Computed values

r²SCAN predicts that a substitutional As impurity at the Al site in sapphire (Al₂O₃) (in its lowest form at each charge) (remark: not checked against measurements) has a (0/2+) level relative to the valence band maximum of 2.85 eV, a pressure coefficient of the energy separation from the VBM up to the (+2/0) level of 20 meV/GPa and a linear pressure coefficient of E_CBM − ε(+2/0) of 30 meV/GPa.